First-principles data

Ca2ZrVO6 (P21/c); r2SCAN+U; formation energy -3.29 eV per atom
C26H31NO3 (P1); r2SCAN+rVV10; energy above hull 128 meV/atom; cohesive energy 4.86 eV/atom; density 1.31 g/cm³
C3H5F5O2S (P21/c); r2SCAN+rVV10; electrons per atom (filled shells, C 2p) 2.7; band centre from the valence band top (filled shells, C 2p) -4.29 eV; electrons per atom (filled shells, H 1s) 0.6; band centre from the valence band top (filled shells, H 1s) -4.84 eV; electrons per atom (filled shells, O 2p) 4.7; band centre from the valence band top (filled shells, O 2p) -3.09 eV
MnCu3Zn12 (P4/mmm); r2SCAN; log moment slope with log volume 0.84; hydrostatic bulk modulus 110 GPa
BiMg2O2(PO4) (Cmcm); r2SCAN; electrons per atom (filled shells, O 2p) 5.2; band centre from the valence band top (filled shells, O 2p) -2.46 eV
Rh4Zn2GaSn (P4/mmm); r2SCAN; volume 14.1 Å³ per atom
niobium tin carbide MAX phase (P63/mmc); r2SCAN; states at the Fermi level per eV per atom of its element (Nb 4d) 0.62; states at the Fermi level per eV per atom of its element (Sn 5s) 0.045; states at the Fermi level per eV per atom of its element (Sn 5p) 0.20; states at the Fermi level per eV per atom of its element (C 2p) 0.095
rhenium pentafluoride (C2/c); r2SCAN+rVV10; energy above hull 18 meV/atom; cohesive energy 4.38 eV/atom; density 6.00 g/cm³; formation energy with spin-orbit coupling -2.295 eV/atom
GdPdZn (P-62m), 155Gd Mössbauer spectrum; r2SCAN; isomer shift against a source in SmPd3 (Gd) 0.22 mm/s
BaLaMgTaO6 (F-43m); r2SCAN; gap slope with pressure 28.8 meV/GPa; computed gap slope with log volume -4.50 eV; computed least direct gap slope with log volume -4.52 eV; hydrostatic bulk modulus 156 GPa
Nb2NiCu (P4/mmm); r2SCAN; shear modulus 48.9 GPa; Young's modulus 135 GPa; Poisson ratio 0.38; density 8.89 g/cm³; hydrostatic bulk modulus 189 GPa; universal anisotropy index 11
Cr2Co3Ir3 (Pm); r2SCAN; plasma frequency 3.83 eV; rms Fermi velocity 3.38 ×10⁵ m/s; resistivity times mean free path 12.5 ×10⁻¹⁶ Ω m²; lowest plasma frequency 3.52 eV; highest plasma frequency 4.10 eV; resistivity times mean free path along best axis 10.1 ×10⁻¹⁶ Ω m²